Computed values

RbK2AgO in P4/mmm was studied in r²SCAN+rVV10, where its electric field gradient Vzz at Rb equals -17.1 ×10²¹ V/m², its Rb-site field-gradient asymmetry parameter equals 0.00, its Rb quadrupolar coupling constant CQ (absolute value) equals 55.3 MHz, its highest Rb NQR frequency equals 27.6 MHz, its electric field gradient Vzz at K equals -8.80 ×10²¹ V/m² and its K-site field-gradient asymmetry parameter equals 0.00.